Calculated properties

1. Na6WP4 (P63mc, No. 186), evaluated at temperature T = 600 K: r2SCAN meta-GGA lattice thermal conductivity (a) 1.0 W/(m K), lattice thermal conductivity (b) 1.0 W/(m K), lattice thermal conductivity (c) 1.2 W/(m K)
2. Sc3CrO6 (R-3, No. 148), evaluated at temperature T = 300 K: r2SCAN+U lattice thermal conductivity 19 W/(m K), isotopically pure lattice thermal conductivity 19 W/(m K), lattice thermal conductivity in 100 nm grains 11 W/(m K), lattice thermal diffusivity 6.9 mm²/s, isochoric heat capacity 2.71 MJ/(m³ K), heat capacity weighted anharmonic linewidth percent of frequency 0.95
3. olivine-type Mn2GeSe4, evaluated at temperature T = 300 K: r2SCAN meta-GGA lattice thermal conductivity 1.6 W/(m K), isotopically pure lattice thermal conductivity 1.7 W/(m K), lattice thermal conductivity in 100 nm grains 1.3 W/(m K), lattice thermal diffusivity 0.97 mm²/s, isochoric heat capacity 1.68 MJ/(m³ K), heat capacity weighted anharmonic linewidth percent of frequency 2.8
4. LiInP2O7 (P21, No. 4), evaluated at temperature T = 300 K: r2SCAN meta-GGA lattice thermal conductivity (a) 3.1 W/(m K), lattice thermal conductivity (b) 2.7 W/(m K), lattice thermal conductivity (c) 3.0 W/(m K)
5. GeAs2O7 (P-1, No. 2), evaluated at temperature T = 300 K: r2SCAN meta-GGA lattice thermal conductivity 7.0 W/(m K), isotopically pure lattice thermal conductivity 7.0 W/(m K), lattice thermal conductivity in 100 nm grains 4.8 W/(m K), lattice thermal diffusivity 3.2 mm²/s, isochoric heat capacity 2.20 MJ/(m³ K), heat capacity weighted anharmonic linewidth percent of frequency 1.5
6. ordered MgSe0.75S0.25 (Pmn21, No. 31), evaluated at temperature T = 300 K: r2SCAN+rVV10 lattice thermal conductivity (a) 11 W/(m K), lattice thermal conductivity (b) 10 W/(m K), lattice thermal conductivity (c) 13 W/(m K)
7. BiSiTe3 (P-31m, No. 162), evaluated at temperature T = 600 K: r2SCAN+rVV10 lattice thermal conductivity 1.1 W/(m K), isotopically pure lattice thermal conductivity 1.1 W/(m K), lattice thermal conductivity in 100 nm grains 0.84 W/(m K), lattice thermal diffusivity 0.92 mm²/s, isochoric heat capacity 1.21 MJ/(m³ K), heat capacity weighted anharmonic linewidth percent of frequency 3.3
8. Sc2S3 (R-3), at 600 K: r2SCAN meta-GGA lattice thermal conductivity 2.9 W/(m K), isotopically pure lattice thermal conductivity 2.9 W/(m K), lattice thermal conductivity in 100 nm grains 2.2 W/(m K), lattice thermal diffusivity 1.6 mm²/s, isochoric heat capacity 1.85 MJ/(m³ K), heat capacity weighted anharmonic linewidth percent of frequency 3.2
9. SnGeVO6 (P42nm, No. 102), evaluated at temperature T = 600 K: r2SCAN+U lattice thermal conductivity 7.5 W/(m K), isotopically pure lattice thermal conductivity 7.6 W/(m K), lattice thermal conductivity in 100 nm grains 5.7 W/(m K), lattice thermal diffusivity 2.1 mm²/s, isochoric heat capacity 3.63 MJ/(m³ K), heat capacity weighted anharmonic linewidth percent of frequency 3.1
10. BeO (F-43m), at 300 K: r2SCAN meta-GGA lattice thermal conductivity 460 W/(m K), isotopically pure lattice thermal conductivity 470 W/(m K), lattice thermal conductivity in 100 nm grains 190 W/(m K), lattice thermal diffusivity 150 mm²/s, isochoric heat capacity 3.04 MJ/(m³ K), heat capacity weighted anharmonic linewidth percent of frequency 0.16; vs expt.: BeO (beryllia, P63mc): thermal conductivity = 260 W/(m K) (298 K)
11. AlCrS3 (Cmc21), at 300 K: r2SCAN+rVV10 lattice thermal conductivity (a) 38 W/(m K), lattice thermal conductivity (b) 2.1 W/(m K), lattice thermal conductivity (c) 27 W/(m K)
12. BeAs2 (C2/c), at 600 K: r2SCAN meta-GGA lattice thermal conductivity (a) 20 W/(m K), lattice thermal conductivity (b) 20 W/(m K), lattice thermal conductivity (c) 18 W/(m K)
13. CaTi4(AsO4)6 (R-3), at 300 K: r2SCAN meta-GGA lattice thermal conductivity (a) 1.6 W/(m K), lattice thermal conductivity (b) 1.6 W/(m K), lattice thermal conductivity (c) 1.8 W/(m K)
14. BaFe2OS2 (Pmmn, No. 59), evaluated at temperature T = 300 K: r2SCAN meta-GGA lattice thermal conductivity (a) 5.5 W/(m K), lattice thermal conductivity (b) 4.0 W/(m K), lattice thermal conductivity (c) 3.5 W/(m K)
15. Mn2WSe4 (P1, No. 1), evaluated at temperature T = 600 K: r2SCAN meta-GGA lattice thermal conductivity (a) 1.7 W/(m K), lattice thermal conductivity (b) 1.5 W/(m K), lattice thermal conductivity (c) 1.3 W/(m K)
16. Na2ZnPt2O6 (C2/m), at 600 K: r2SCAN meta-GGA lattice thermal conductivity (a) 5.4 W/(m K), lattice thermal conductivity (b) 4.8 W/(m K), lattice thermal conductivity (c) 1.6 W/(m K)